Calculated properties

Ba2BiTaO6 (space group Pmm2, #25) by r2SCAN -> electron effective mass 1.18 mₑ
rutile hafnium oxide by LDA -> electron effective mass 0.72 mₑ
La3LiAu2O6 (space group C2/m, #12) by revPBE -> electron effective mass 2.01 mₑ
B3 aluminum antimonide, under uniaxial strain of +0.5% in the [111] direction by r2SCAN (remark: doubtful: the k-points may have missed a band edge, or a crossing of bands) -> electron effective mass 0.34 mₑ [measured: unstrained AlSb (F-43m): electron mass = 0.3 m_e (mean value)]
CsCdBr3 (cesium cadmium bromide) (space group Pm-3m, #221), constrained to the CsPbBr3 lattice by r2SCAN -> electron effective mass 0.17 mₑ
As4Se3S3, two-dimensional (2D) nanosheet, uniaxial Δa/a_0 = +2%, with a the shortest lattice vector by PBE -> electron effective mass 1.09 mₑ
ScTaO4 (scandium tantalate) (space group P-4m2, #115) by WC (remark: doubtful) -> electron effective mass 0.63 mₑ
YAlGaN3 (space group P3m1), on the lattice of YScGaN3 by LDA -> electron effective mass 0.38 mₑ
Cs4ZnHgCl8 (space group Pm, #6) by r2SCAN -> electron effective mass 0.92 mₑ
Li2TaNbO6 (space group R3, #146), at a pressure of 10 GPa by rev-vdW-DF2 (remark: doubtful) -> electron effective mass 3.40 mₑ
SrBaHf2O6 (space group Fm-3m, #225) by SCAN -> electron effective mass 0.48 mₑ
In2BAlN4 (space group I-4, #82), +2% (001) biaxial strain, out-of-plane dimension fixed by PBEsol -> electron effective mass 0.19 mₑ